First-principles data

| crystal | space group | case | method | remark | formation enthalpy [eV] |
|---|---|---|---|---|---|
| ordered Ta₀.₇₅Nb₀.₂₅C | Cmmm, no. 65 | neutral Nb_Ta (site 1 of 2), 32-atom supercell, elemental reference states | DFT (PBEsol) | - | 0.08 |
| ordered Ga₀.₆Al₀.₄P | Cm, no. 8 | neutral Al_Ga (site 1 of 3), 30-atom supercell, elemental reference states | DFT-LDA | doubtful: it includes the strain energy of another functional's geometry | -0.44 |
| YSi2 | P6/mmm | neutral Si vacancy, 24-atom cell, Y-rich | PW91 | doubtful: it includes the strain energy of another functional's geometry | -1.57 |
| WGeSi | I4mm, no. 107 | neutral W_Ge, 27-atom supercell, elemental reference states | DFT (PBE) | doubtful: it includes the strain energy of another functional's geometry | 2.78 |
| HfZrO4 | P21 | neutral O interstitial, 24-atom cell, from the pure elements | r2SCAN+rVV10 | doubtful: it includes the strain energy of another functional's geometry | 1.27 |
| Zn2SSe | P3m1 | neutral Zn vacancy (site 1 of 6), 36-atom cell, from the pure elements | DFT (PBEsol) | - | 3.02 |
| Al₃As₂Sb | P3m1, no. 156 | neutral v_Sb (site 2 of 2), 36-atom supercell, elemental reference states | DFT (PBE) | - | 2.73 |
| CaMgAsBr | Pmm2, no. 25 | neutral v_Mg, 32-atom supercell, elemental reference states | DFT-LDA | doubtful: it includes the strain energy of another functional's geometry | 3.13 |